Computed values

With PBEsol on rescaled r2SCAN geometries, we obtain for a free-standing 0.45 nm thick (100) film of RuAl [Pm-3m] (3 atomic layers, both faces Al-terminated, 300 K, current along [010]) (remark: not checked against measurements) a Sharvin conductance per unit width with EF shifted by -0.2 eV of 2.75 G₀/nm, a Sharvin conductance per unit width with EF shifted by -0.1 eV of 3.16 G₀/nm, a Sharvin conductance per unit width with EF shifted by +0.1 eV of 4.15 G₀/nm and a Sharvin conductance per unit width with EF shifted by +0.2 eV of 5.02 G₀/nm.
With a collision-limit estimate on ωB97M(2)//PBE0-D3(BJ), we obtain for the gas-phase reaction In(SiH3)3 → In(SiH3)2 + SiH3 (remark: not checked against measurements) an upper-limit estimate of log10(k∞ / s⁻¹) at T = 200 °C of -9.9, an upper-limit estimate of log10(k∞ / s⁻¹) at T = 300 °C of -5.0 and an upper-limit estimate of log10(k∞ / s⁻¹) at T = 400 °C of -1.5.
Calculations on a Zn atom (bonded to 4 O; 3.17 Å from the defect) at interstitial H (charge -1; as H on metal; nearest metals Ga at 1.7 Å, Zn at 1.8 Å, Zn at 2.7 Å, Ga at 3.0 Å and Ga at 3.1 Å) in amorphous In-Ga-Zn oxide (In:Ga:Zn = 2:2:1) with DFT (r2SCAN) (remark: such values missed their lab check; a learned potential made the glass; usually not the lowest form at this charge) yield a ⁶⁷Zn NQCC (C_Q) of -19.2 MHz and a quadrupolar asymmetry of 0.73.
Calculations on an O atom (bonded to 2 In and 1 Zn; 3.50 Å from the defect) at interstitial H (charge +1; as a hydroxyl; nearest metals Ga at 2.3 Å, Zn at 2.6 Å, Zn at 2.8 Å, Ga at 3.3 Å and In at 3.5 Å) in low-density amorphous InGaZnO₄ (5.24 g/cm³) with DFT (r2SCAN) (remark: not checked against measurements; a learned potential made the glass; without the cell's charged background, about 0.2 eV higher per unit of positive charge; with the core hole its sign may differ) yield an initial-state ΔBE(O 1s) vs. the O mean in the defect-free film of -0.11 eV and an initial-state oxygen 1s core-electron binding energy minus that of the same atom without the defect of 0.14 eV.
With transition-state theory on optB88-vdW//r2SCAN+rVV10, we obtain for the reaction C5H13O3Si* + H* → C5H14O3Si at a full inhibitor layer of trimethoxy(propyl)silane (bound by Si(nPr)(OMe)3 + H* → SiC5H13O2* + CH4O; 2.0 per nm²) on amorphous TiO₂ surface with an OH density of 4.1 nm⁻² (1.46 nm² cell) (remark: r2SCAN+rVV10 missed its lab check on layers' densities and losses; one patch of a glass that a learned potential made; the loss may only thin the layer; with estimated vibrations) a log10(r_net / s⁻¹) per site at 150 °C, competing reactions neglected of -10.8, a log10(r_net / s⁻¹) per site at 250 °C, competing reactions neglected of -4.9, a log10(r_net / s⁻¹) per site at 350 °C, competing reactions neglected of -0.9 and a log10(r_net / s⁻¹) per site at 450 °C, competing reactions neglected of 1.9.
With PBEsol + Landauer transport, we obtain for the Σ9 (552)/(-1-12)[1-10] asymmetric tilt grain boundary in CsCl-type NiAl (remark: the same calculation in r2SCAN missed its lab check on pure metals' clean boundaries; may depend on the cell's size) a RA of 0.839 fΩ m², a ⟨R⟩ for electrons impinging from the (552) grain of 47.1 %, a ⟨R⟩ for electrons impinging from the (-1-12) grain of 46.7 % and a conductance per area from the Landauer formula of 0.5594 ×10¹⁵ S/m².
With PBEsol ΔSCF on r2SCAN+rVV10 geometries, we obtain for a C atom (in C7H18NSi, which has no bond to the surface; bonded to 3 H and Si; one of 3 alike) of reacted trimethyl(pyrrolidino)silane (turned into C7H18NSi (with H from the slab, with no bond to the surface)) on OH-terminated amorphous SiO₂ (4.1 OH nm⁻²) (coverage 0.69 per nm²) (remark: its lab check passed, but had no case like this; one small patch, and a learned potential made the glass; the surface is metastable, as it has a lower form; other products may be lower) a C 1s BE (vs. E_vac of the adsorbate-free surface, one-point calibration to experiment) of 290.43 eV.
With PBE0-D3(BJ)//ωB97X-D3(BJ), we obtain for the gas-phase dissociative electron attachment e⁻ + Si(nBu)Cl2 → SiCl2⁻ + nBu (remark: not checked against measurements) a thermochemical threshold at 0 K of 0.75 eV.
Calculations on a C atom (bonded to 3 H and N; one of 2 alike) of intact adsorbed HNMe2 on amorphous Si₃N₄ with areal densities of 4.3 × 10¹⁴ NH₂/cm² and 4.3 × 10¹⁴ NH/cm² (coverage 0.86 per nm²) with r2SCAN on r2SCAN+rVV10 geometries (remark: one small patch, and a learned potential made the glass; the surface is metastable, as it has a lower form) yield a Bader effective charge of carbon in the ground state of 0.30 e, a final-state partial charge on C from Bader analysis, including the charge of the core hole of -0.77 e, a Bader electron gain ΔN of the adsorbate in response to core ionization (overestimates the transferred charge) of 0.14 and a range of initial-state C 1s core-level shifts among like atoms (max − min) of 0.22 eV.
With DFT (r2SCAN), we obtain for the Σ11 [1-10] asymmetric tilt boundary with (441)/(-2-25) boundary planes in FCC Al (remark: not checked against measurements) a single-crystal cleavage work parallel to the boundary planes of 2.20 J/m².
With DFT (PBEsol), we obtain for B on Y's site next to a vacancy of Y in cubic Y2O3 [Ia-3] (in the lowest form on its migration path) (remark: a rival form or path lies close; not checked against measurements) a relaxation volume of the defect with charge -3, electron chemical potential at the VBM of 7.2 Å^3 and a relaxation volume in charge state -3 with the Fermi level at the conduction band minimum of -5.1 Å^3.
Calculations on the reaction Ru(EtCp)2 → C14H17Ru* + H* (by C-H scission; Ru(EtCp)2 = bis(ethylcyclopentadienyl)ruthenium) at a full inhibitor layer of acetylacetone (enol) (bound by Hacac → C5H7O2* + ½ H2; 2.7 per nm²), less one molecule per cell, on clean Cu(111) (1.48 nm² cell) with optB88-vdW//r2SCAN+rVV10 (remark: not checked against measurements; the inhibitors move aside, over an unknown barrier) yield a TS energy relative to separated reactants of 0.93 eV, an activation barrier from the adsorbed state of 2.05 eV, an inhibitor-induced shift in transition-state energy (inhibited minus uninhibited surface, each at its best site) of 0.76 eV and an energy change of reaction from isolated reactants to adsorbed products of 0.41 eV.
Calculations on a V_O filled by one H in amorphous Ga-Zn-O, Ga:Zn = 1:1 (24 sampled sites that can trap electrons, Fermi level at the conduction band minimum) with DFT (r2SCAN) (remark: a learned potential made the glass; not checked against measurements) yield a percentage of sites with q = +1 as the lowest-energy charge state of 96 % and a percentage of sites with q = -1 as the lowest-energy charge state of 4 %.
With HSE06 ΔSCF on r2SCAN+rVV10 geometries, we obtain for a Zr atom (in C9H17N2Zr; bonded to 2 N and 5 C, and to 2 O of the surface) of the adsorbed product of the step O-H* + ZrCp(NMe2)3 → O-Zr(C5H5)(NMe2)2* + HNMe2 on hydroxylated hexagonal La₂O₃(0001) with a surface OH concentration of 10.0 × 10¹⁴ cm⁻² (coverage 0.83 per nm²) (remark: its lab check passed, but had no case like this; one of several forms of this termination; the surface is metastable, as it has a lower form; its calibration, in a metal, may not carry over; the product may have lower forms; a little less sure, as it converged slowly; less sure for a transition metal in a compound) a Zr 3d5/2 BE (vs. E_vac of the adsorbate-free surface, one-point calibration to experiment) of 184.45 eV.
With B2GP-PLYP-D3(BJ)//ωB97X-D3(BJ), we obtain for the gas-phase dissociative electron attachment e⁻ + GeOCl2 → GeOCl + Cl⁻ (remark: not checked against measurements) a thermochemical threshold at 0 K of 0.01 eV.
With ωB97X-D3(BJ), we obtain for the transition state of the gas-phase reaction Hf(N(CH3)2)3Cp + SiH(NH2)3 → HfH(N(CH3)2)2Cp + Si(NH2)3(N(CH3)2) (singlet path, step 2 of 2; second reactant: a molecular model of a hydride on nitride; surface modeled: silicon nitride) a scissile Hf–N bond distance of 2.21 Å, a Mayer bond index of the Hf-N bond that the reaction cleaves of 0.68, a scissile Si–H bond distance of 1.50 Å, a Mayer bond index of the Si-H bond that the reaction cleaves of 0.83, a Hf–H separation for the bond created by the reaction of 2.38 Å and a Mayer bond index of the Hf-H bond that the reaction creates of 0.14.